cubic platinum bismuth arsenide (PtBiAs) (space group P213) by r2SCAN meta-GGA → density of states within about 0.4 eV of the Fermi level 0.222 states/eV per atom
Y2FeNiGe4 (space group Amm2), (010) surface, 10.2 Å film by r2SCAN meta-GGA → density of states within about 0.2 eV of the Fermi level 0.541 states/eV per atom, spin polarisation near the Fermi level -1.17 %, largest spin moment on one atom 2.833 μB